PBEsol+D3(BJ)+SOC run on cesium auride (CsAu) (Fm-3m) finished: calculated band gap = 2.08 eV [lab value: CsAu (CsCl type, Pm-3m): optical gap 2.6 eV (298 K)]
hybrid DFT (HSE06) run on Rb3KNa4S4 (I4mm) finished: calculated band gap = 3.40 eV
hybrid DFT (HSE06) run on Rh3PtGa2 intermetallic (P-3m1), at the lattice parameters of Rh3NiGa2 finished: calculated band gap = 0.00 eV
r2SCANh run on ScInN2 (P3m1), -4.5% uniaxial strain along [1-100] finished: calculated band gap = 2.25 eV
LC-ωPBE run on lithium calcium iodide Li2CaI4 (C2/m) finished: calculated band gap = 9.94 eV
evGW@r2SCAN run on ferroelectric LiNbO3 (R3c), -0.5% biaxial strain in the (11-20) plane finished: calculated band gap = 5.97 eV [lab value: unstrained LiNbO3 (R3c): band gap 4.0 eV (approximate value)]
PBEsol+D3 run on GeSiC2 (P-6m2), +1.5% uniaxial strain along [1-100], other dimensions held finished: calculated band gap = 1.55 eV
DFT (r2SCAN) run on ZrSi2-type hafnium digermanide finished: calculated band gap = 0.00 eV [lab value: band gap 0 eV (a metal, no gap)]
HISS+SOC run on SrAg2GeS4 (I222), on the lattice of BaAg2GeS4 (remark: doubtful) finished: calculated band gap = 2.13 eV [lab value: unstrained SrAg2GeS4 (tetragonal): band gap 1.73 eV]
hybrid DFT (HSE06) run on ScCu2NiB (P4/mmm) finished: calculated band gap = 0.00 eV
LDA (VWN) run on HfAuGa intermetallic (F-43m) finished: calculated band gap = 0.59 eV
hybrid DFT (HSE06) run on titanium tantalum vanadium carbide Ti2TaV3C4 (C2) finished: calculated band gap = 0.00 eV